Calculated properties

Compound & Space group & System & Functional & Remark & Result \\
\hline
titanium monosilicide & #62 & beryllium substitutional on titanium (BeTi), rich limits set by the pure elements or spontaneous vacancies, ignoring other compounds & PBEsol on r2SCAN geometries & not checked against measurements & solution energy (Ti-rich, Be from bulk Be) 3.37 eV; solution energy (Si-rich, Be from bulk Be) 1.66 eV \\
gold & #225 & tungsten on a lattice site (WAu) & PBEsol on r2SCAN geometries & not checked against measurements & solution energy (against bulk W) 1.78 eV \\
ditungsten carbide & #162 & bismuth substitutional on tungsten (BiW) & PBEsol on r2SCAN geometries & not checked against measurements & solution energy (against bulk Bi and bulk W) 5.55 eV \\
nickel disilicide & #225 & iron substitutional on silicon (FeSi) & optB86b-vdW on r2SCAN geometries & not checked against measurements & solution energy (against bulk Fe and bulk Si) 0.21 eV \\
iridium monosilicide & #62 & tungsten substitutional on silicon (WSi) & DFT-r2SCAN & not checked against measurements & solution energy (against bulk W and bulk Si) 2.51 eV \\
cobalt aluminide & #221 & phosphorus in an interstitial position (P$_{i}$), most stable site, P taken from P2 gas & PBEsol on rescaled r2SCAN geometries & not checked against measurements; run without spin, though r2SCAN would give the crystal moments; the small cell strains the interstitial, raising its energy & solution energy (without zero-point energy) 4.32 eV; solution energy (with zero-point energy from r2SCAN) 4.38 eV \\
RuTi & #221 & yttrium substitutional on ruthenium (YRu), rich limits set by the pure elements or spontaneous vacancies, ignoring other compounds & RPBE on r2SCAN geometries & not checked against measurements; may not be converged with the cell's size & solution energy (Ru-rich, Y from bulk Y) 4.22 eV; solution energy (Ti-rich, Y from bulk Y) 2.74 eV \\
hafnium nitride & #225 & chromium substitutional on hafnium (CrHf), rich limits set by the pure elements or spontaneous vacancies, ignoring other compounds & DFT-r2SCAN & not checked against measurements & solution energy (Hf-rich, Cr from bulk Cr) 2.12 eV; solution energy (N-rich, Cr from bulk Cr) 1.24 eV \\
niobium disilicide & #180 & tantalum substitutional on silicon (TaSi), rich limits set by the pure elements or spontaneous vacancies, ignoring other compounds & optB86b-vdW on r2SCAN geometries & not checked against measurements & solution energy (Nb-rich, Ta from bulk Ta) 1.16 eV; solution energy (Si-rich, Ta from bulk Ta) 1.96 eV \\
Ti2AlC & P63/mmc & Rh on Ti's site & optB86b-vdW on r2SCAN geometries & not checked against measurements & solution energy (against bulk Rh and bulk Ti) 1.32 eV \\
molybdenum mononitride & #62 & gold substitutional on molybdenum (AuMo) & optB86b-vdW on r2SCAN geometries & not checked against measurements; the perfect host can distort, which makes this less sure & solution energy (against bulk Au and bulk Mo) 4.84 eV \\
tantalum carbide & #225 & V_C–P complex, P next to 6 Ta, including the vacancy's formation, P taken from P2 gas, removed C referred to the pure element & DFT-r2SCAN & not checked against measurements & solution energy (without zero-point energy) 1.22 eV; solution energy (with zero-point energy) 1.28 eV \\
niobium diboride & #191 & palladium in an interstitial position (Pd$_{i}$) & DFT-r2SCAN & not checked against measurements; the ideal crystal is unstable in this method; it pushes an atom of B off its site & solution energy (against bulk Pd) 6.79 eV \\
titanium disilicide & #63 & scandium substitutional on titanium (ScTi), rich limits set by the pure elements or spontaneous vacancies, ignoring other compounds & DFT-r2SCAN & not checked against measurements & solution energy (Ti-rich, Sc from bulk Sc) -0.04 eV; solution energy (Si-rich, Sc from bulk Sc) -1.45 eV \\
excess K atom in non-crystalline Y$_2$Si$_2$O$_7$ & - & charge +1, Fermi level at mid-gap, mean over cells' lowest sites & DD-PBE0 on r2SCAN geometries & not checked against measurements; a learned potential made the glass; the glass settled further in some cells & solution energy (against a free K atom) -3.00 eV \\
tantalum disilicide & #180 & bismuth substitutional on silicon (BiSi), rich limits set by the pure elements or spontaneous vacancies, ignoring other compounds & RPBE on r2SCAN geometries & not checked against measurements & solution energy (Ta-rich, Bi from bulk Bi) 2.79 eV; solution energy (Si-rich, Bi from bulk Bi) 3.46 eV \\
NbC & Fm-3m & Be on Nb's site & DFT-r2SCAN & not checked against measurements & solution energy (against bulk Be and bulk Nb) 3.16 eV \\
titanium diboride (TiB$_2$) & P6/mmm, No. 191 & zinc dopant on a boron site & PBEsol on r2SCAN geometries & not checked against measurements; may not be converged with the cell's size & solution energy (against bulk Zn and bulk B) 4.11 eV \\
Ta$_4$N$_5$ & #87 & manganese substitutional on nitrogen (MnN), the lowest of the inequivalent sites, rich limits set by the pure elements or spontaneous vacancies, ignoring other compounds & optB86b-vdW on r2SCAN geometries & not checked against measurements & solution energy (Ta-rich, Mn from bulk Mn) 0.92 eV; solution energy (N-rich, Mn from bulk Mn) 2.97 eV \\
Ti2AlN & P63/mmc & F trapped at a vacancy of Ti, F next to 1 Al and 2 Ti, including the vacancy's formation, F taken from HF with release of H2, removed Ti referred to the pure element & r2SCAN+rVV10 on rescaled r2SCAN geometries & not checked against measurements & solution energy (without zero-point energy) 2.85 eV; solution energy (with zero-point energy from r2SCAN) 2.80 eV \\
Ni3Si & Pm-3m & Rh on Si's site & optB86b-vdW on r2SCAN geometries & not checked against measurements & solution energy (against bulk Rh and bulk Si) 2.92 eV \\
one excess In atom in hydrogenated a-SiCN at 21 at.% H & - & charge +3, Fermi level at mid-gap, mean over cells' lowest sites & r2SCAN+rVV10 on r2SCAN geometries & not checked against measurements; the glass is a bond-switching model; the guest binds to a flaw of the glass in some cells; the glass settled further in some cells & solution energy (against bulk In) 3.76 eV; solution energy (against a free In atom) 1.11 eV \\
dimolybdenum carbide & #60 & rhenium substitutional on molybdenum (ReMo), rich limits set by the pure elements or spontaneous vacancies, ignoring other compounds & DFT-r2SCAN & not checked against measurements & solution energy (Mo-rich, Re from bulk Re) 0.54 eV; solution energy (C-rich, Re from bulk Re) 0.29 eV \\
an extra Fe atom in hydrogenated amorphous silicon carbonitride (SiCN:H) with 39% H & - & charge -1, Fermi level at mid-gap, mean over cells' lowest sites & PBEsol on r2SCAN geometries & not checked against measurements; the glass is a bond-switching model; this method may prefer other sites & solution energy (against bulk Fe) 3.16 eV; solution energy (against a free Fe atom) -2.49 eV \\